Simulation summary

* monoclinic HfO2(001) after amination, with bridge-bonded NH2 at 3.8 nm⁻² and bridge-bonded OH at 3.8 nm⁻², surface Hf atom (bonded to 5 O and N, and to O of the adsorbate; 1.3 Å below the adsorbate-free surface's top heavy atom) beside intact adsorbed H2O2, coverage 0.95 per nm²: r2SCAN+rVV10 (remark: the surface is metastable, as it has a lower form) shortest Hf–O bond length 2.02 angstrom, longest Hf–O bond length 2.22 angstrom, hafnium–nitrogen bond length 2.21 angstrom, substrate–adsorbate bond distance d(Hf–O) 2.42 angstrom